First-principles data

Compound & System & Method & Remark & Binding energy of the Rh 3d5/2 photoemission line (zero at the Fermi level, calibrated using one measured line) [eV] & Rhodium 3d5/2 core-electron binding energy shift (ΔCEBE) from the same level in the substrate [eV] & Initial-state contribution to the Rh 3d5/2 core-level shift relative to the substrate peak [eV] & Final-state component of the Rh 3d5/2 CLS (referenced to the substrate line) [eV] \\
\hline
bare Rh(111) surface & surface Rh atom (bonded to 9 Rh, and to 2 Si of the adsorbate; 0.2 Å above the adsorbate-free surface's top heavy atom) beside reacted Si2H6 (split into H2Si2 (on Rh) and 4 × H (on Rh)), coverage 1.01 × 10¹⁴ cm⁻² & r²SCAN ΔSCF on r²SCAN+rVV10 geometries & its lab check passed, but had no case like this; other products may be lower & 307.31 & 0.09 & -0.26 & 0.35 \\